Y3In5 [Cmcm] by r²SCAN → bare plasma frequency ωpl 3.13 eV, Fermi-surface rms average of vF 4.59 ×10⁵ m/s, product of electrical resistivity ρ and carrier mean free path λ 24.8 ×10⁻¹⁶ Ω m², minimum unscreened plasma frequency 2.69 eV, highest plasma frequency ωp in any direction 3.39 eV, ρ0λ along the best axis 21.7 ×10⁻¹⁶ Ω m²
TaRu2Zn [P4/mmm] by r²SCAN → resistivity × MFP, worst axis 13.0 ×10⁻¹⁶ Ω m²
Ag3OsF8 [P2] by r2SCAN+rVV10 shifted to the HSE06 gap → long-wavelength refractive index 1.90, electronic dielectric constant 3.59, refractive index at 589 nm 2.14, static electronic birefringence 0.173, refractive-index anisotropy at 589 nm 0.525, direct absorption onset at α = 1 μm⁻¹ 1.60 eV
RbPbPdF6 [Imma] by HSE → calculated band gap 3.03 eV
MnPd14Zn [Amm2] by r²SCAN → total magnetic moment per atom 0.52 μB per atom
CsRbInCl3 [C2/m] by r2SCAN + SOC → spin-orbit-induced spin splitting in the valence band 0.00 meV, valence-band spin-splitting constant 0.00 eV Å, spin splitting of the conduction band 0.00 meV, spin-splitting parameter α of the conduction band 0.00 eV Å
CuAuAl4 [P4/mmm] by r²SCAN → ε2 at 0.5 eV excluding the intraband (Drude) term 60, ε2 at 0.75 eV excluding the intraband (Drude) term 44, ε2 at 1 eV excluding the intraband (Drude) term 18, ε2 at 1.25 eV excluding the intraband (Drude) term 7.6, ε2 at 1.5 eV excluding the intraband (Drude) term 4.5, ε2 at 2 eV excluding the intraband (Drude) term 4.5
Ba3CeSe7 [Imm2] by r2SCAN+rVV10 shifted to the HSE06 gap → long-wavelength refractive index 2.58, electronic dielectric constant 6.68, refractive index at 589 nm 3.42, static electronic birefringence 0.127, refractive-index anisotropy at 589 nm 0.668, direct absorption onset at α = 1 μm⁻¹ 1.85 eV